According to r2SCAN+D3(BJ), Nb4C3 (I4/mmm) has a volume of 12.5 A^3/atom.